- Rh4Zn3Sb in I4/mmm, neutral Zn vacancy (next to 8 Rh, 1 Sb and 5 Zn), 32-atom cell, from the pure elements: DFT-PBEsol formation energy 2.18 eV
- SrAs2O6 in P63/mcm, (10-11) surface, 3.9 Å film: DFT-HSE06 ionization potential 8.98 eV
- RhPtCu2 in R3m, no. 160, (11-20) surface, film thickness 4.0 Å: r2SCAN+SOC work function 4.70 eV
- SrCaSi4 in I-4m2, Zr substituting for Ca, 1 in 5: DFT-r2SCAN lattice constant a 4.340 Å, lattice constant c 13.53 Å, mean distance from the doped site to its 12 nearest neighbours 3.140 Å, change in volume per atom -1.768 %
- MgLaSc2Pd4 in R-3m, no. 166, substitutional Ta on the Sc site, 1 out of 8: r2SCAN+SOC density of states within about 0.4 eV of the Fermi level 0.620 states/eV per atom
- Li2CaAg2As2 in R-3m, no. 166, neutral As antisite on the Ag site, calculated in a cell of 28 atoms: DFT-HSE06 density of states within about 0.4 eV of the Fermi level 0.053 states/eV per atom
- LaZrGe in P4/nmm, no. 129, neutral vacancy on the Zr sublattice, 24-atom cell, μi = μi(pure element): DFT-r2SCAN formation energy 1.63 eV
- LaPdGaAl2 in Imm2, no. 44: PET-MAD-S 1.6 (machine-learned potential) shear modulus (Hill average) 34.55 GPa, Young's modulus (Hill average) 90.06 GPa, Poisson's ratio (Hill average) 0.303, longitudinal speed of sound in a polycrystal 4.487 km/s, transverse speed of sound in a polycrystal 2.385 km/s, elastic Debye temperature 291.4 K
- TaSn2S3Se3 in P3m1: mTASK density of states within about 0.4 eV of the Fermi level 0.203 states/eV per atom
- Sn2Ge5Si in Pm, As substituting for Sn (next to 2 Ge and 2 Si), 25% As: DFT-HSE06 density of states within about 0.4 eV of the Fermi level 0.172 states/eV per atom
- La2Pd4GaAs3 in P-4m2, neutral B interstitial, 30-atom cell: DFT-HSE06 density of states within about 0.4 eV of the Fermi level 0.324 states/eV per atom
- Mg3La4Ag in P4/mmm, neutral Ag vacancy, 32-atom cell, from the pure elements: r2SCAN+SOC (remark: doubtful: it includes the strain energy of another functional's geometry) formation energy 1.23 eV